First-principles data

[hybrid DFT (HSE06)] pyrite-type tin dioxide: theoretical E_gap = 2.6 eV; vs experiment: SnO2 (P42/mnm): band gap = 3.7 eV (n-type)
[r2SCAN+rVV10] InVF3 in Pm-3m: theoretical E_gap = 0.8 eV
[hybrid DFT (HSE06)] ZrCl2 in P-1: theoretical E_gap = 1.0 eV
[hybrid DFT (HSE06)] barium aluminum niobate in No. 225: theoretical E_gap = 4.5 eV